{"compound": "cubic Al3Pu", "system": "neutral V_Al, 32-atom host supercell, Pu-rich regime", "method": "PET-OMat-S (machine-learned potential)", "remark": "not the ground state", "E_form [eV]": 1.5}
{"compound": "CrGa3", "space_group": "P42/mnm", "system": "neutral Cr vacancy, 32-atom cell, Ga-rich", "method": "r2SCAN", "E_form [eV]": 1.7}
{"compound": "monoclinic Pt-Ag compound Pt2Ag3", "space_group": "P2/m", "system": "neutral V_Pt (next to 10 Ag and 2 Pt), 40-atom host supercell, Ag-rich regime", "method": "r2SCAN", "E_form [eV]": 0.9}
{"compound": "monoclinic Hf-Pt-In compound HfPt4In", "space_group": "P21/m", "system": "neutral Ar_i, 24-atom cell, chemical potentials of the pure elements", "method": "PET-OMAD-S (machine-learned potential)", "E_form [eV]": 5.2}
{"compound": "orthorhombic indium niobate", "space_group": "Pnc2", "system": "neutral Nb_i, 24-atom cell, chemical potentials of the pure elements", "method": "HSE06", "E_form [eV]": 2.8}
{"compound": "LaSi2TaO8", "space_group": "I-4", "system": "neutral Si interstitial, 24-atom cell, from the pure elements", "method": "r2SCAN", "E_form [eV]": 4.0}
{"compound": "tetragonal Si6C5Ge", "space_group": "P-4m2", "system": "neutral Li_i, 48-atom cell, chemical potentials of the pure elements", "method": "TM", "remark": "doubtful: it includes the strain energy of another functional's geometry", "E_form [eV]": -0.3}
{"compound": "monoclinic Al2GaP2Sb", "space_group": "Cm", "system": "neutral P_Sb, 54-atom cell, chemical potentials of the pure elements", "method": "r2SCAN", "E_form [eV]": -0.8}
{"compound": "SnGe3", "space_group": "R3m", "system": "neutral Ge-on-Sn antisite (site 1 of 2), 32-atom cell, Ge-rich", "method": "r2SCAN", "E_form [eV]": 0.1}
{"compound": "ScMo5", "space_group": "Cmmm", "system": "neutral Sc vacancy, 36-atom cell, Sc-rich", "method": "PBEsol", "E_form [eV]": 3.6}
{"compound": "tetragonal W-Pt-Pd compound WPt14Pd", "space_group": "P4/mmm", "system": "neutral V_Pt (site 4 of 5), 32-atom cell, chemical potentials of the pure elements", "method": "HSE06", "remark": "doubtful: it includes the strain energy of another functional's geometry", "E_form [eV]": 1.2}
{"compound": "tetragonal PbMg4P2As2", "space_group": "P4/mmm", "system": "neutral Pb_i, 36-atom cell, chemical potentials of the pure elements", "method": "MACE-MPA-0 (machine-learned potential)", "E_form [eV]": 2.1}
{"compound": "Sr3SbBr3", "space_group": "Pm-3m", "system": "neutral Sr vacancy, 28-atom cell, from the pure elements", "method": "MACE-MPA-0+D3(BJ) (machine-learned potential)", "E_form [eV]": 3.1}
{"compound": "tetragonal ordered Si0.5Ge0.5", "space_group": "P4122", "system": "neutral Si_Ge, 64-atom host supercell, Si-rich regime", "method": "LDA", "remark": "doubtful: it includes the strain energy of another functional's geometry", "E_form [eV]": 0.0}
{"compound": "trigonal Ti-Ni-Cu compound Ti2Ni3Cu", "space_group": "P-3m1", "system": "neutral V_Cu, 36-atom cell, chemical potentials of the pure elements", "method": "r2SCAN", "E_form [eV]": 1.8}
{"compound": "tetragonal Ag-Cu-Zn compound AgCu2Zn3", "space_group": "P4/mmm", "system": "neutral Ag_Zn (14-fold site), 24-atom cell, chemical potentials of the pure elements", "method": "r2SCAN", "E_form [eV]": 0.6}